Task: estimate the DFT-PBE result for SnSi2O6 in C2 (+1.2% biaxial strain in the (010) plane).
Answer: a 9.468 Å, cell parameter along the b axis 4.945 Å, lattice constant c 5.831 Å, ρ 3.295 g/cc, average nearest-neighbor distance ⟨d_NN⟩ 1.677 Å and minimum first-shell distance around Si 1.640 Å

Task: estimate the DFT-PBEsol result for Sn2Pb3Si3 in R3m (+2% biaxial strain in the (0001) plane).
Answer: density of states within about 0.2 eV of the Fermi energy 0.135 states/eV per atom, strain energy E_s 7.177 meV atom⁻¹ and mean in-plane normal stress in the tension-positive convention 1.668 GPa

Q: What does DFT-PBEsol give for α-tungsten trioxide in P4/nmm (+1.5% biaxial strain in the (001) plane)?
A: The a is 5.418 Å, the lattice constant c is 3.871 Å, the ρ is 6.777 g/cc, the average nearest-neighbor distance ⟨d_NN⟩ is 1.855 Å, the minimum first-shell distance around O is 1.786 Å and the longest O bond length in the first coordination shell is 1.924 Å.
In the lab, unstrained WO3 (P21/c) shows a density of 7.27 g/cm³ (X-ray density). In the lab, unstrained WO3 (α (tetragonal), P4/nmm) shows a = 5.25, c = 3.915 Å (phase stable 720 to 900 C).

Q: What does DFT-PBE give for cubic titanium carbide (at 9 GPa)?
A: The calculated band gap is 0.00 eV.

Q: What does DFT-r2SCAN give for ScLuCl6 in R3?
A: The calculated band gap is 4.33 eV.

Task: estimate the MACE-MPA-0 (machine-learned potential) result for Al2InGa3As6 in P31m (+1.6% biaxial strain in the (0001) plane, other dimensions held).
Answer: strain energy E_s 5.874 meV atom⁻¹ and mean in-plane normal stress in the tension-positive convention 2.292 GPa

Task: estimate the TPSS result for Al3CuNiCo in P3m1 (remark: doubtful: it includes the strain energy of another functional's geometry).
Answer: formation enthalpy -0.48 eV per atom

Q: What does EAM (force field) give for ordered W0.5Mo0.5 in Cmme (+3% biaxial strain in the (100) plane, other dimensions held)?
A: The strain energy E_s is 55.30 meV atom⁻¹ and the mean in-plane normal stress in the tension-positive convention is 17.24 GPa.